{"formula": "Ti2Ru3AgAl2", "sg": "P4/mmm", "xc": "r²SCAN", "ρ_calc [g/cm3]": 8.044, "mean nearest-neighbour distance [Å]": 2.626, "length of lattice vector a [Å]": 3.084, "c [Å]": 12.17, "mean distance d_avg of the 8 nearest atoms from the Ag site [Å]": 2.754}
{"formula": "Hg₈S₃SeTe₄", "sg": "No. 156", "xc": "r²SCAN", "ρ_calc [g/cm3]": 7.631, "mean nearest-neighbour distance [Å]": 2.659, "length of lattice vector a [Å]": 4.441, "c [Å]": 29.18, "mean distance d_avg of the 4 nearest atoms from the Hg site [Å]": 2.729}
{"formula": "nickel monosilicide", "sg": "No. 129", "xc": "r²SCAN", "ρ_calc [g/cm3]": 6.347, "mean nearest-neighbour distance [Å]": 2.331, "length of lattice vector a [Å]": 3.119, "c [Å]": 4.668, "mean distance d_avg of the 6 nearest atoms from the Ni site [Å]": 2.360, "measured": "NiSi (Pnma): density = 5.93 g/cm³"}
{"formula": "HfSi₄W₂Zr", "sg": "No. 6", "xc": "r²SCAN", "ρ_calc [g/cm3]": 9.925, "mean nearest-neighbour distance [Å]": 2.564, "length of lattice vector a [Å]": 4.964, "b-axis lattice constant [Å]": 4.047, "c [Å]": 6.243, "β (conventional cell) [degrees]": 90.19}
{"formula": "Na2AgTlBr2Cl4", "sg": "P1", "xc": "r²SCAN", "ρ_calc [g/cm3]": 4.112, "mean nearest-neighbour distance [Å]": 2.686, "length of lattice vector a [Å]": 6.975, "b-axis lattice constant [Å]": 7.011, "c [Å]": 7.405, "mean Cl–neighbor distance (4 nearest neighbors) [Å]": 2.771}
{"formula": "AlBi₄In₄Sb", "sg": "No. 1", "xc": "r²SCAN", "ρ_calc [g/cm3]": 6.570, "mean nearest-neighbour distance [Å]": 2.807, "length of lattice vector a [Å]": 6.637, "b-axis lattice constant [Å]": 8.118, "c [Å]": 8.126, "mean Sb–neighbor distance (4 nearest neighbors) [Å]": 2.813}
{"formula": "BaCuAs2", "sg": "R-3m", "xc": "r²SCAN", "ρ_calc [g/cm3]": 6.125, "mean nearest-neighbour distance [Å]": 2.797, "length of lattice vector a [Å]": 4.378, "c [Å]": 17.19, "mean distance d_avg of the 6 nearest atoms from the Cu site [Å]": 2.608}
{"formula": "Hf2Se2TeS", "sg": "Pm", "xc": "r2SCAN+D3(BJ)", "ρ_calc [g/cm3]": 7.063, "mean nearest-neighbour distance [Å]": 2.637, "mean Te–neighbor distance (3 nearest neighbors) [Å]": 2.876, "mean S–neighbor distance (3 nearest neighbors) [Å]": 2.545}